{"formula": "Al substitution for Hf at the (110) twin boundary in m-HfO2", "case": "substituting on the most compressed Hf site, charge -1, one solute atom per 1.15 nm²", "xc": "DFT-r2SCAN", "remark": "not checked against measurements; no finite-size charge correction", "impurity segregation energy with respect to a substitutional lattice site in bulk HfO2 (negative if bound) [eV]": -0.16}